Calculated properties

high-pressure clinoenstatite (MgSiO3), boron dopant on a silicon site, 1 in 8
functional: LAK
remark: doubtful: it includes the strain energy of another functional's geometry
substitutional energy: 3.9 eV

SnGe2Si9 (R3, No. 146)
functional: DD-r2SCANH
calculated widest DOS gap near the Fermi level EF: 0.932 eV
calculated electronic gap between occupied and empty levels: 0.932 eV

hafnium nickel arsenide (HfNi2As2) (P-3m1, No. 164), neutral hafnium antisite on the nickel site, 30-atom cell
functional: DFT (PBEsol)
electronic density of states near the Fermi level (within about 0.4 eV): 0.486 states/eV per atom

Ca2Ag4ZnAl3 (P-4m2), neutral O interstitial, 30-atom cell, from the pure elements
functional: DFT (PBEsol)
formation energy: -3.6 eV

La10Sn4O3 (I4/mmm), neutral La interstitial, 34-atom cell, from the pure elements
functional: TM
remark: doubtful: it includes the strain energy of another functional's geometry
formation energy: 0.2 eV

cesium rubidium palladium selenide (Cs3RbPd2Se4) (Cm, No. 8)
functional: SevenNet-l3i5+D3(BJ) (machine-learned potential)
Hill-averaged shear modulus GH: 10.81 GPa
E_VRH: 28.73 GPa
maximum zone-centre vibrational frequency of the computational cell: 199.0 cm^-1
alloy formation enthalpy from the Immm parent compounds Rb2PdSe2 and Cs2PdSe2: 3.904 meV atom⁻¹
Poisson's ratio νH in the Hill approximation: 0.329
longitudinal acoustic velocity (polycrystalline average): 2.815 km s⁻¹

HfZrS3Se (C2/m, No. 12), 2D form, 1 layer
functional: rVV10
CBM depth below vacuum: 5.3 eV

La-Ni-Cu compound LaNiCu2 (P63/mmc, No. 194), yttrium dopant on a lanthanum site, 25% Y
functional: rSCAN
electronic density of states near the Fermi level (within about 0.4 eV): 0.645 states/eV per atom

Sr-Mg compound Sr4Mg3, slab model of the (110) surface, about 9 Å thick, with Ca for the outermost Mg
functional: hybrid DFT (HSE06)
remark: doubtful: this k-mesh is coarse for a metal
WF: 2.6 eV

scandium nickel boride (Sc2Ni6B) (Fm-3m, No. 225), (111)-oriented surface, 4.3 Å film
functional: DFT (PBEsol)
WF: 4.3 eV

NiO (R-3m), Hf substituting for Ni, 1 in 14
functional: optB86b-vdW+U
remark: doubtful
net μ_spin per cell: 0.368 Bohr magnetons
highest spin moment of any atom: 1.663 Bohr magnetons

yttrium zinc gallium germanide (Y3ZnGa3Ge2) (P31m, No. 157), neutral vacant germanium site, 27-atom cell
functional: DFT (PBEsol)
electronic density of states near the Fermi level (within about 0.4 eV): 0.442 states/eV per atom

zirconium ruthenium palladium silicide (Zr2Ru3PdSi3) (Amm2, No. 38)
functional: PET-OMAD-S (machine-learned potential)
lowest q = 0 optical phonon frequency ν_opt (minus sign if imaginary): 112.4 cm^-1

potassium copper sulfide (KCuS) (Pnma, No. 62), lead dopant on a copper site, 1 in 8
functional: vdW-DF2
remark: doubtful: it includes the strain energy of another functional's geometry
substitutional energy: 1.4 eV

Co-Ni-Cu compound Co2NiCu (I-4m2, No. 119)
functional: hybrid DFT (HSE06)
calculated bandgap: 0.0 eV

Zr5Te6 (P-3m1), Pb substituting for Zr (site 4 of 4), 1 in 15
functional: r2SCAN+SOC
electronic density of states near the Fermi level (within about 0.4 eV): 0.574 states/eV per atom

NiIn6 (P4/mmm), Al substituting for In (site 3 of 3), 1 in 24
functional: PBEsol+DMFT
highest long-lived on-site d-electron moment in the paramagnetic (PM) phase: 0.055 Bohr magnetons
highest instantaneous on-site magnetic moment of the d electrons: 0.952 Bohr magnetons

Hg2ZnSTe2 (I-4m2, No. 119), antimony dopant on a sulfur site, 1 in 5
functional: r2SCAN+D4
substitutional energy: 1.1 eV

ZrPdSn (Pnma), (001) surface, 11.8 Å film
functional: HSE12s
WF: 4.7 eV

Ge3Si (P3m1), As substituting for Si (site 1 of 4), 1 in 12
functional: DFT (PBEsol)
remark: doubtful
net μ_spin per cell: 0.250 Bohr magnetons
highest spin moment of any atom: 0.019 Bohr magnetons

Sc3RuCoAl3Ga (P-6)
functional: r2SCAN+rVV10
remark: doubtful: it includes the strain energy of another functional's geometry
alloy formation enthalpy from the P-6 parent compounds Sc3RuCoGa4 and Sc3RuCoAl4: -39.77 meV atom⁻¹

GaAlPSb (P3m1, No. 156), neutral gallium antisite on the phosphorus site (site 1 of 3), 48-atom cell
functional: hybrid DFT (HSE06)
remark: doubtful: the moment doesn't fit the electron count, so bands are partly filled on this k-mesh
calculated electronic gap between occupied and empty levels: 0.000 eV
net μ_spin per cell: 1 Bohr magnetons
highest spin moment of any atom: 0.167 Bohr magnetons

lanthanum bismuth oxide (LaBiO4) (C2/c, No. 15)
functional: HSE12
calculated minimum vertical band gap: 3.134 eV

Ca-Pt-In compound Ca3Pt8In (R3m, No. 160), tin dopant on an indium site, 1 in 4
functional: optB88-vdW
electronic density of states near the Fermi level (within about 0.4 eV): 0.491 states/eV per atom

Pt-Pd compound Pt2Pd7 (P-62m, No. 189), (10-10)-oriented surface, 6.6 Å film
functional: DFT (r2SCAN)
WF: 5.5 eV

strontium palladium gold silicide (SrPdAuSi2) (I-4m2, No. 119)
functional: hybrid DFT (HSE06)
electronic density of states near the Fermi level (within about 0.4 eV): 0.349 states/eV per atom

anticotunnite Li2O, (010)-oriented surface, 7.7 Å film
functional: optB88-vdW
IP: 4.0 eV

Cu2ZnSiSSe3 (Cm, No. 8), indium dopant on a zinc site, 1 in 4
functional: DFT (r2SCAN)
calculated widest DOS gap near the Fermi level EF: 0.427 eV
calculated electronic gap between occupied and empty levels: 0.000 eV

barium platinum silicide (BaPt4Si4) (I4/m, No. 87), (001)-oriented surface, 4.6 Å film
functional: r2SCAN+SOC
remark: doubtful
electronic density of states near the Fermi level (within about 0.2 eV): 0.367 states/eV per atom

Ir-Ni compound Ir3Ni (Pmmm, No. 47), (110)-oriented surface, 8.7 Å film
functional: DFT (r2SCAN)
electronic density of states near the Fermi level (within about 0.2 eV): 1.194 states/eV per atom

molybdenum gallium germanide (Mo8Ga40Ge) (R-3, No. 148), neutral vacant gallium site (site 1 of 8), 49-atom cell, from the pure elements
functional: DFT (PBEsol)
remark: doubtful
formation energy: 0.8 eV

Y6P5As (C2/m, No. 12), neutral argon interstitial, 36-atom cell
functional: HSE12s
electronic density of states near the Fermi level (within about 0.4 eV): 0.053 states/eV per atom